DFT results

| crystal | symmetry | system | theory | energy relative to the unstrained structure [meV per atom] | τ [GPa] |
|---|---|---|---|---|---|
| orthorhombic ordered Zn0.5Cd0.5At2 | P2221 | [010], [001] shear strain component = +3.6% | PBEsol | 1.517 | 0.341 |